Calculated properties

rev-vdW-DF2 run on SiH2Cl on CH3O-covered, Si-terminated NbSi2(10-12) (CH3O coverage 7.8 nm⁻²), simulation cell of 1.53 nm² in the surface plane (remark: the surface itself rearranges) finished: nearest surface Nb distance from adsorbate Si = 2.62 Å, shortest adsorbate-surface Si-Si bond length = 2.71 Å, nearest surface Nb distance from adsorbate H = 1.87 Å, maximum Si-H bond length within the adsorbate = 1.67 Å, d(Si–Cl) in the adsorbate = 2.22 Å